DFT results

According to DFT-HSE06, a substitutional lutetium impurity at the manganese site (Lu_Mn) in AlB2-type manganese diboride (1/8 substitution) has a density of states within about 0.4 eV of the Fermi energy of 0.138 states/eV per atom, a spin polarization near the Fermi level of 2.19 %, a total spin magnetic moment of the cell of 2.586 μ_B and a largest atomic spin magnetic moment of 3.941 μ_B.
At the DFT-r2SCAN level, neutral interstitial aluminum (Al_i) in Al4In2P5Sb [#156] (calculated in a cell of 36 atoms) shows a max. displacement of host atoms of 0.629 angstrom.
According to DFT-r2SCAN, a (001) slab of Zr2Hf [#63] (film thickness 7.6 Å) has a computed band-gap energy of 0.00 eV. In the lab, bulk Zr2Hf (phase not stated) shows a band gap of 0 eV (a metal, no gap).
According to DFT-PBEsol, the (010) surface of LiTlZnSe2 [C2/m] (4.1 Å film) has a computed direct band gap of 2.341 eV.
At the DFT-PBEsol level, Zn substituting for Ga in VFe6Ga [P4/mmm] (1 in 4) (remark: doubtful) shows a density of states within about 0.4 eV of the Fermi energy of 0.867 states/eV per atom, a spin polarization near the Fermi level of -13.25 %, a total spin magnetic moment of the cell of 41.87 μ_B and a largest atomic spin magnetic moment of 2.395 μ_B.
According to DFT-HSE06, a neutral Ba vacancy in BaAuSbTe3 [P21/m] (24-atom cell) has a computed E_LUMO − E_HOMO of 0.000 eV.
At the DFT-r2SCAN level, a (110) film of HfAgCuIn (about 14 Å thick, with Au for the outermost Ag) shows a density of states within about 0.2 eV of the Fermi energy of 0.387 states/eV per atom.
At the r²SCAN+SOC level, a (100) slab of Sn4Au4Cu3In [#12] (film thickness 13.2 Å) shows a density of states within about 0.2 eV of the Fermi energy of 0.340 states/eV per atom.
According to DFT-PBEsol, a neutral aluminum vacancy defect (Vac_Al) (site 1 of 3) in Al6GaYN8 [#111] (calculated in a cell of 32 atoms) (remark: doubtful: the cell, or its vacuum, may be too small for this result) has a total spin magnetic moment of the cell of 1 μ_B and a largest atomic spin magnetic moment of 0.352 μ_B.
At the DFT-r2SCAN level, Ti3Hf2Sc3N8 [#12] shows an enthalpy of formation of -2.08 eV/atom.
At the LAK level, neutral interstitial phosphorus (P_i) in Al6PAsSb4 [#1] (vs. pure elements, 48 atoms/cell) (remark: doubtful: it includes the strain energy of another functional's geometry) shows a formation energy E_f of 2.35 eV.
At the DFT-PBEsol level, Zn3Pd2PtZr3 [#157] shows a density of states within about 0.4 eV of the Fermi energy of 0.691 states/eV per atom.
At the DFT-PBEsol level, a neutral iridium vacancy defect (Vac_Ir) (12-fold site) in Ir2Cr [#189] (27-atom cell, Cr-rich growth conditions) shows a formation energy E_f of 2.19 eV.
At the MS-PBEl level, a (11-20) slab of Al3GaBAs5 [#160] (film thickness 5.8 Å) shows an ionisation energy of 4.75 eV.
According to vdW-DF2, a (100) slab of Zn4Cu4Hf [#139] (film thickness 8.4 Å) has an E_vac − E_F of 4.90 eV.
According to r²SCAN+D3(BJ)-ATM, YHOSe [#11] has a computed band-gap energy of 2.53 eV.